Computed values

| Compound | Symmetry | Case | Theory | Remark | Result |
|---|---|---|---|---|---|
| HoBi2O4Br | P4/mmm | - | r2SCAN + spin-orbit coupling | - | Seebeck coefficient along a at zero doping and T = 900 K -640 μV/K; intrinsic c-axis thermopower at 900 K -181 μV/K |
| LaNb(PO4)2(SO4) | Cc | - | r2SCAN | - | average on-site force constant of La 231 N/m; average on-site force constant of Nb 539 N/m; average on-site force constant of P 991 N/m; average on-site force constant of S 1235 N/m; average on-site force constant of O 351 N/m |
| CsAuPSeS2 | C2/m | T = 600 K | r2SCAN+rVV10 | - | median velocity of phonons carrying heat along the worst-conducting direction 1.0 km s⁻¹; median heat-carrier lifetime in the least thermally conductive direction 5.3 ps |
| tavorite-type LiCo(SO4)F | - | - | r2SCAN+U | - | square root of the per-axis mean-square displacement (MSD) of Li at 0 K 0.090 Å; square root of the per-axis mean-square displacement (MSD) of Co at 0 K 0.043 Å; square root of the per-axis mean-square displacement (MSD) of S at 0 K 0.042 Å; square root of the per-axis mean-square displacement (MSD) of O at 0 K 0.061 Å; square root of the per-axis mean-square displacement (MSD) of F at 0 K 0.061 Å |
| barium lanthanum oxide (BaLa2O4) | Pnma | CB electrons | r2SCAN + spin-orbit coupling | - | S (300 K, doping 1e+18 cm⁻³) -484 μV/K; S (300 K, doping 1e+19 cm⁻³) -288 μV/K; S (300 K, doping 1e+20 cm⁻³) -119 μV/K; S (300 K, doping 1e+21 cm⁻³) -24 μV/K |
| FrAuSiS3 | C2/m | T = 300 K | r2SCAN+rVV10 | - | frequency at 50% cumulative lattice thermal conductivity 25 cm^-1; frequency at 90% cumulative lattice thermal conductivity 272 cm^-1 |
| Ba2CdAs2 | Cmc21 | - | r2SCAN+rVV10 and r2SCAN | - | Fröhlich α (electrons) 0.497; e⁻ polaron binding energy 10 meV; m*_pol (electron) 0.18 m0; hole Fröhlich parameter α_h 0.800; binding energy E_pol of a hole polaron 17 meV; hole-polaron mass m_pol 0.41 m0 |
| indium β-alumina (InAl11O17) | - | - | r2SCAN | - | axial strain ε_a (%) at a volume strain of 1% 0.29; relative change in cell parameter c (%) for a relative volume change of 1% 0.42 |
| Ag2CdSiTe3Se | Cm | - | r2SCAN + spin-orbit coupling | The undoped crystal's own electrons and holes change the coefficient by 10 μV/K or more up to 10¹⁸ per cm³ at 600 K and up to 10¹⁹ at 900 K, and the second set's often at heavier doping and lower temperature too. Those values hang on the gap, and on giving electrons and holes the same relaxation time. r2SCAN usually makes a gap too narrow. HSE06 gives these bands a gap of 1.01 eV | intrinsic thermopower along the third most conductive direction at 300 K -759 μV/K; intrinsic thermopower along the third most conductive direction at 600 K -396 μV/K; intrinsic thermopower along the third most conductive direction at 900 K -284 μV/K |
| LiDyP4O12 | C2/c | T = 300 K | r2SCAN | - | lattice thermal conductivity κ_L in the a direction 3.2 W/m-K; κ_ph ∥ b 2.7 W/m-K; lattice thermal conductivity along the c axis 2.8 W/m-K |
| M-DyNbO4 | - | - | r2SCAN | - | O rms displacement from equilibrium along a, ⟨u_a²⟩^(1/2), at 298 K 0.083 Å; u_rms(O) along b at 298 K 0.080 Å; rms displacement of O along c at 298 K 0.083 Å |
| TaO2 | Pbca | - | r2SCAN + spin-orbit coupling | The undoped crystal's own electrons and holes change the coefficient by 10 μV/K or more up to 10²¹ per cm³ at 300 K, up to 10²¹ at 600 K and up to 10²¹ at 900 K, and the second set's often at heavier doping and lower temperature too. Those values, of which some even have their sign reversed, hang on the overlap, and on giving electrons and holes the same relaxation time. r2SCAN can close a real gap. HSE06 gives these bands a gap of 0.45 eV | σ/τ at zero doping and T = 300 K 3.8 ×10¹⁸ per Ω m s; σ/τ at zero doping and T = 600 K 8.7 ×10¹⁸ per Ω m s; σ/τ at zero doping and T = 900 K 14 ×10¹⁸ per Ω m s |
| barium copper selenide (BaCu2Se2) | I4/mmm | - | r2SCAN | - | energy above the convex hull 28 meV per atom; atomisation energy per atom 4.00 eV/atom; D_calc 6.52 g/cm^3 |
| yttrium bromide (YBr3) | R-3 | T = 300 K | r2SCAN+rVV10 | - | median velocity of phonons carrying heat along the worst-conducting direction 0.95 km s⁻¹; median heat-carrier lifetime in the least thermally conductive direction 11 ps |
| ZnInRhO4 | Imma | - | r2SCAN | - | highest polar LO phonon frequency 640 cm^-1 |
| half-Heusler MgCuBi | F-43m | CB electrons | HSE06 + spin-orbit coupling | - | S (900 K, doping 1e+18 cm⁻³) -8 μV/K; S (900 K, doping 1e+19 cm⁻³) -8 μV/K; S (900 K, doping 1e+20 cm⁻³) -8 μV/K; S (900 K, doping 1e+21 cm⁻³) -14 μV/K |